Simulation summary

r2SCAN+rVV10 run on α-cristobalite SiO2(101) with 4.9 single silanols per nm², Hf atom (in Cl3GeH2HfO3; bonded to O and 3 Cl, and to O of the surface) of the adsorbed product of the step Ge-O-H* + HfCl4 → Ge-O-HfCl3* + HCl (earlier: GeCl4 binds at O-H and loses Cl as HCl, then H2O replaces the grafted group's Cl with OH, releasing HCl (three times)), coverage 0.61 per nm² (remark: the product may have lower forms) finished: Hf-O bond distance = 1.92 Å, minimum bond distance r_min(Hf–Cl) = 2.31 Å, longest Hf–Cl bond length = 2.42 Å, length of the Hf-O bond to the substrate = 2.25 Å, vertical distance above the highest heavy atom of the adsorbate-free surface = 1.9 Å